Q: What does PBEsol give for SrGdZn₂Ga₂ in P-3m1, no. 164?
A: The average volume per atom is 21.9 A^3/atom.